* Sn₂Si₃C₂Ge₃ [I4̄m2, #119], Ga(Si) (next to 4 C), 1 in every 15 substituted: SevenNet-l3i5 (machine-learned potential) substitutional energy 0.01 eV
* ZrSn₂Se₆ [P3̄m1, #164], P(Se) (site 3 of 3), 1 in every 24 substituted: rVV10 substitutional energy 1.62 eV
* CuBS2 [I-42d], In substituting for B, 1 in 8: PET-OMat-S (machine-learned potential) substitutional energy 0.57 eV
* Ga₃AlPAs₃ [Pmm2, #25], Cd(Ga) (next to 3 As and 1 P), 1 in every 12 substituted: r2SCAN+D3(BJ) (remark: doubtful) substitutional energy 1.34 eV
* manganese(II) selenide (MnSe) [P4/nmm, #129], Sb(Mn), 1 in every 16 substituted: r2SCAN+rVV10 (remark: doubtful: it includes the strain energy of another functional's geometry) substitutional energy 3.52 eV
* Pt2In3 [P-3m1], Ni substituting for In (11-fold site), 1 in 18: HSE06 (remark: doubtful) substitutional energy 1.57 eV
* Zn4Se3Te [Pmm2], Sb substituting for Te, 1 in 4: HSE06+D3(BJ) (remark: doubtful: it includes the strain energy of another functional's geometry) substitutional energy 1.91 eV
* Ca₂Zn₄Ga₃Al [C222, #21], Pb(Ga) (5-fold site), 1 in every 9 substituted: PBEsol substitutional energy 0.66 eV